- CSi3 in #156: MACE-MPA-0 (machine-learned potential) mean atomic volume 14.6 A^3/atom
- Zn3PSb in #25: PBE density of states within about 0.2 eV of the Fermi energy 0.173 states/eV per atom
- theta-Al2O3 in C2/m, +1% biaxial strain in the (001) plane: HSE06@PBE computed direct band gap 6.607 eV [measured: unstrained Al2O3 (α (sapphire), R-3c): band gap 8.8 eV]
- TaSiC2 in #156: PBEsol density of states within about 0.2 eV of the Fermi energy 0.284 states/eV per atom
- FeOCl-type TiNBr, biaxial ε∥ = -0.75%, (001) plane: PET-OMAD-S+D3(BJ) (machine-learned potential) (remark: without LO-TO splitting) ω_max(Γ) 662 cm^-1
- full-Heusler VFe2Al: PBEsol mean atomic volume 11.2 A^3/atom
- InAl3O6 in #148: PBE computed direct band gap 3.640 eV
- Zr4Co7Ge6 in #229, [001] axis strained uniaxially by +1.5%: PBE density of states within about 0.4 eV of the Fermi energy 0.553 states/eV per atom, strain energy 2.061 meV/atom, uniaxial stress (tension positive) 3.131 GPa